First-principles data

At the MACE-MPA-0 (machine-learned potential) level, Pb6S5Se in P2/m shows an E_f of -0.55 eV per atom.
According to SevenNet-l3i5 (machine-learned potential), Sc2InAlGaN5 in C2/m has an E_f of -0.91 eV per atom.
According to r²SCAN, RuCoIrNiSi8 in Pmm2 has an E_f of -0.40 eV per atom.
According to r2SCAN+D3(BJ), a sheet of 1T-TiSe2 (1 layer) has an E_f of -1.21 eV per atom.
According to PBE, InTe in I4/mcm (remark: doubtful: it includes the strain energy of another functional's geometry) has an E_f of -0.27 eV per atom. Measurements on InTe (I4/mcm) find a formation enthalpy of -17.2 kcal/mol (298 K).
According to PBE+D3(BJ), In3Se2S in Cm has an E_f of -0.52 eV per atom.
At the LDA level, orthorhombic BaPbO3 shows an E_f of -2.06 eV per atom.
At the PBE level, CsRb3I2Br2 in I4/mmm shows an E_f of -1.71 eV per atom.
According to PBEsol, Al2ClF5 in I4/mmm has an E_f of -3.12 eV per atom.
At the PBEsol level, HfWVIrO8 in Pmmm shows an E_f of -2.15 eV per atom.
At the MS2 level, ordered WSe1.5Te0.5 in Pmn21 (remark: doubtful: it includes the strain energy of another functional's geometry) shows an E_f of -0.43 eV per atom.
At the LDA level, NiAl5 in P2/m (remark: doubtful: it includes the strain energy of another functional's geometry) shows an E_f of -0.15 eV per atom.
According to PBEsol, W2MoSi6 in C222 (remark: doubtful: it includes the strain energy of another functional's geometry) has an E_f of -0.44 eV per atom.
According to PBE+D3(BJ), BiSbTe3 in C2/m has an E_f of -0.18 eV per atom.
According to MACE-MPA-0+D3(BJ) (machine-learned potential), NbSeSBr2 in C2/m has an E_f of -1.00 eV per atom.
At the PBE+D3(BJ) level, Bi2Sb2S3Te3 in C2/m shows an E_f of -0.26 eV per atom.